nickel monoaluminide (NiAl) (space group #198) | r2SCAN | net magnetic moment μ 0.00 μB/atom
three-coordinate F adjacent to Y in the HfO₂ layer of a HfO₂ (2 nm)/SiO₂ (1.15 nm) gate stack with an interface dipole of +0.2 V | HSE06 | binding energy (BE) 0.541 eV